Computed values

orthorhombic EuFe2B6 [Immm]; DFT (r2SCAN); mean Bader charge (Eu): 1.37 e; mean Bader charge (Fe): 0.55 e; mean Bader charge (B): -0.41 e
tetragonal Y6RhZn [I4/mmm]; DFT (r2SCAN); mean Bader charge (Y): 0.68 e; mean Bader charge (Rh): -2.45 e; mean Bader charge (Zn): -1.65 e
LiTlGeF6 [P312]; DFT (r2SCAN); mean Bader charge (Li): 0.92 e; mean Bader charge (Tl): 0.94 e; mean Bader charge (Ge): 2.79 e; mean Bader charge (F): -0.77 e
inverse spinel Zn2SnO4 [Imma]; DFT (r2SCAN); mean Bader charge (Zn): 1.34 e; mean Bader charge (Sn): 2.52 e; mean Bader charge (O): -1.30 e
tetragonal FeRh3 [I4/mmm]; DFT (r2SCAN); mean Bader charge (Fe): 0.77 e; mean Bader charge (Rh): -0.26 e
cubic Ra2ZrSnO6 [Fm-3m]; DFT (r2SCAN); mean Bader charge (Ra): 1.61 e; mean Bader charge (Zr): 2.63 e; mean Bader charge (Sn): 2.53 e; mean Bader charge (O): -1.40 e
rhombohedral Na2AgAcCl6 [R3]; r²SCAN+rVV10; mean Bader charge (Na): 0.88 e; mean Bader charge (Ag): 0.65 e; mean Bader charge (Ac): 2.26 e; mean Bader charge (Cl): -0.78 e
cubic YRhPtZn [F-43m]; DFT (r2SCAN); mean Bader charge (Y): 1.70 e; mean Bader charge (Rh): -0.76 e; mean Bader charge (Pt): -1.27 e; mean Bader charge (Zn): 0.33 e
rhombohedral LiTl4Np3Te8 [R-3m]; r²SCAN+rVV10; mean Bader charge (Li): 0.91 e; mean Bader charge (Tl): 0.48 e; mean Bader charge (Np): 1.64 e; mean Bader charge (Te): -0.97 e
monoclinic Cs2Ba3Cu2Sb2S10 [C2/m]; r²SCAN+rVV10; mean Bader charge (Cs): 0.80 e; mean Bader charge (Ba): 1.51 e; mean Bader charge (Cu): 0.46 e; mean Bader charge (Sb): 1.10 e; mean Bader charge (S): -0.92 e
monoclinic Rb3Li2VF9 [C2/m]; r²SCAN+U; mean Bader charge (Rb): 0.91 e; mean Bader charge (Li): 0.92 e; mean Bader charge (V): 2.42 e; mean Bader charge (F): -0.78 e
MnNiRuSn [F-43m]; DFT (r2SCAN); mean Bader charge (Mn): 0.71 e; mean Bader charge (Ni): -0.28 e; mean Bader charge (Ru): -0.85 e; mean Bader charge (Sn): 0.42 e
Rb2NiBr2Cl4 [I4/mmm]; r²SCAN+U+rVV10; mean Bader charge (Rb): 0.86 e; mean Bader charge (Ni): 1.04 e; mean Bader charge (Br): -0.37 e; mean Bader charge (Cl): -0.51 e
triclinic C26H32Cl4N4O2Pt [P-1]; r²SCAN+rVV10; mean Bader charge (N): -0.88 e; mean Bader charge (H): 0.04 e; mean Bader charge (Pt): 1.21 e; mean Bader charge (C): 0.17 e; mean Bader charge (O): -0.80 e; mean Bader charge (Cl): -0.43 e
Cu5Te2Se2 [C2/m]; DFT (r2SCAN); mean Bader charge (Cu): 0.34 e; mean Bader charge (Te): -0.25 e; mean Bader charge (Se): -0.61 e
trigonal ordered Hf2BiSb0.5P0.5 [P-3m1]; DFT (r2SCAN); mean Bader charge (Hf): 1.52 e; mean Bader charge (Bi): -1.23 e; mean Bader charge (Sb): -1.60 e; mean Bader charge (P): -2.01 e